Simulation summary

Compound; Symmetry; Theory; Largest spin moment on one atom [μB]
TiCrIr2B2; P-62m; DFT (PBE); 0.880